First-principles data

GLLB-SC run on tetragonal Pb₂ClF₅ (space group I4mm, #107) finished: hole effective mass (harmonic mean over directions) = 0.957 mₑ
hybrid DFT (HSE06) run on (110)-oriented monoclinic AuY₂P₂O surface (space group C2/m, #12), 11.5 Å thick finished: calculated smallest direct gap = 0.910 eV